First-principles data

α-cristobalite SiO2(101) with a single-silanol density of 4.9 nm⁻², band of the bend of OH bonded to Si (mixed with the Si-O stretch of OH bonded to Si; the higher in wavenumber of 2 such; one mode per cell) at the reacting site before the step O-HfCl3* + MeNH2 → O-HfCl2(NHMe)* + HCl (earlier: HfCl4 binds at O-H and loses Cl as HCl), supercell cross-section 1.6 nm² | rev-vdW-DF2 (remark: not checked against measurements) | infrared intensity (per cell, field normal to the surface): 48 km/mol
otherwise H-covered Si(111), band of the Si-H stretch of SiH bonded to three Si (2 modes per cell) beside the reacting site before the step SiHCl3(g) → SiHCl2* + Cl* (at two neighbouring top atoms (bare Si and bare Si)), 1.2 nm² cell | DFT-PBEsol (remark: not checked against measurements) | infrared intensity (per cell, field normal to the surface): 20 km/mol